According to DFT (PBEsol), AuAg2Sn2 [Pmma] has an atomic volume of 20.9 Å3/atom.

According to SevenNet-l3i5 (machine-learned potential), CaCuFeGe2 [I-4m2] (biaxial ε∥ = -2.4%, (001) plane) (remark: not the ground state) has an atomic volume of 16.9 Å3/atom.

At the r2SCAN+D3(BJ) level, C10H12Cl2AgN4O2 [P-1] shows an atomic volume of 10.3 Å3/atom.

At the SevenNet-l3i5 (machine-learned potential) level, V5RuFe4 [P4/mmm] shows an atomic volume of 12.3 Å3/atom.

According to DFT (PBEsol), Ba2CdSeO6 [Fm-3m] has an atomic volume of 13.5 Å3/atom.

At the DFT (PBEsol) level, TiGeO4 [Cmmm] shows an atomic volume of 9.9 Å3/atom.

According to DFT (PBEsol), Hf2Cu2AlSiAs2 [P-4m2] has an atomic volume of 15.7 Å3/atom.

According to MACE-MPA-0 (machine-learned potential), MnFe4Pt3Pd4 [Pmmm] (remark: not the ground state) has an atomic volume of 14.5 Å3/atom.

According to WC, Pb5SnS6 [C2/m] has an atomic volume of 25.7 Å3/atom.

According to HISS, Sr2PtCd3Ga4 [P-4m2] has an atomic volume of 23.0 Å3/atom.

According to r2SCAN+D3(BJ), oxygen (O) [Cmme] has an atomic volume of 11.8 Å3/atom.

According to DFT (PBEsol), BaCu4P2 [R-3m] has an atomic volume of 16.1 Å3/atom.

According to DFT (PBEsol), Zr2MnZn [P4/mmm] (P = 7.5 GPa) has an atomic volume of 15.8 Å3/atom.

At the rev-vdW-DF2 level, Hg2Sn2TeSSe2 [Cm] shows an atomic volume of 26.7 Å3/atom.

According to EAM (force field), Au7Ni2 [P-31m] has an atomic volume of 15.8 Å3/atom.

According to rVV10, carbon oxysulfide (COS) [R3m] (biaxial ε∥ = +1%, (10-10) plane) has an atomic volume of 20.5 Å3/atom.